Calculated properties

## amorphous Ge28As25Se26S21
DFT (r2SCAN) results
remark: a learned potential made the glass
static dielectric constant: 12.867